Q: What does transition-state theory on rev-vdW-DF2//r2SCAN+rVV10 give for the reaction O-H* + Hf(NO3)4 → O-Hf(NO3)3* + HNO3 at a full inhibitor layer of aniline (bound by aniline + OH* → C6H6N* + H2O; 4.2 per nm²) on a-HfO2 slab with 6.7 surface OH per nm² (surface cell area 1.19 nm², p = 10 Pa) (remark: not checked against measurements; a surface atom is drawn up, over an unknown barrier; from a constrained structure, not a true saddle; one patch of a glass that a learned potential made; the top may be a constrained point on the way into the layer; with estimated vibrations)?
A: The log10 of the rate constant of the reaction from the adsorbed state in s⁻¹ (250 °C) is -10.6.